- Cd₃HgSe₄ (space group No. 38): HSE12 harmonic mean of the directional hole effective masses 0.222 mₑ
- AuAlS₂ (space group No. 166), neutral Arᵢ, supercell size: 64 atoms: DFT-r2SCAN maximum change in position of a host atom 0.795 angstrom
- Tl₂ZnF₄ (space group No. 139): DFT (LDA) formation energy per atom -2.10 eV per atom
- La₆AsP₂Te₃ (space group No. 2), neutral v(Te) (site 1 of 2), supercell size: 36 atoms: r2SCAN+SOC DOS near E_F (about ±0.4 eV) 0.479 states/eV per atom
- KSrSb (space group No. 194), Ca(K), 1 of 16 replaced: PET-OMat-S (machine-learned potential) ΔE_sub 0.11 eV
- Pb₃S₂Se (space group No. 71), (100) surface plane, 8.4-Å-thick slab: r2SCAN+SOC EA 3.75 eV
- Sn₃GeS₃Se₅ (space group No. 156), Cr(Sn) (site 2 of 3), 1 of 12 replaced: DFT-r2SCAN (remark: doubtful: it includes the strain energy of another functional's geometry) ΔE_sub -0.35 eV
- Sc3TiIr4 (space group P4/mmm): DFT-r2SCAN formation energy per atom -1.07 eV per atom
- A15 V3Pd (space group Pm-3n), Mo substituting for V, 1 in 24: DFT-PBEsol ΔE_sub 0.33 eV
- NbMo4Cr (space group P4/mmm), (101) surface, 11.8 Å film: DFT-r2SCAN theoretical band gap 0.00 eV
- Y₃N₂ (space group No. 166), neutral Nᵢ, supercell size: 35 atoms: DFT (LDA) DOS near E_F (about ±0.4 eV) 0.534 states/eV per atom
- Tl₂MnCl₂Br₄ (space group No. 139), (101) surface plane, 22.8-Å-thick slab: DFT-HSE06 surface energy per unit area 0.04 J m-2